First-principles data

At the r2SCAN+rVV10 on r2SCAN geometries level, one impact of a neutral 25 eV Ar atom on rearranged form of bare β-Si3N4(0001) (incident along the normal, aimed at a point 0.1 Å from the middle of the widest gap between the top atoms, on a line that passes 0.24 Å from N 1.7 Å below the top and 1.54 Å from Si 1.9 Å below the top, slab at 0 K, at the moment of the greatest force on the projectile) (remark: not checked against measurements; one trajectory, not a mean) shows a potential energy relative to the slab at rest and the projectile at infinity of 10.00 eV.
At the r2SCAN+rVV10 on r2SCAN geometries level, one impact of a neutral 50 eV Xe atom on bare silicon (100) with p(2×2) dimer buckling (incident along the normal, aimed at a point 0.1 Å from the highest Si atom, on a line that passes 0.10 Å from Si at the top and 1.82 Å from Si 1.4 Å below the top, slab at 0 K, at the moment of the greatest force on the projectile) (remark: not checked against measurements; one trajectory, not a mean) shows a potential energy relative to the slab at rest and the projectile at infinity of 8.27 eV.
According to HSE06 on r2SCAN geometries, one impact of a neutral 50 eV Ar atom on bare monoclinic HfO₂(1̄11) slab (incident at 75° from the normal, on a line that passes 1.67 Å from Hf 0.9 Å below the top and 1.94 Å from O 0.4 Å below the top, slab at 0 K, at the moment of the greatest force on the projectile) (remark: not checked against measurements; one trajectory, not a mean) has a potential energy relative to the slab at rest and the projectile at infinity of 5.90 eV.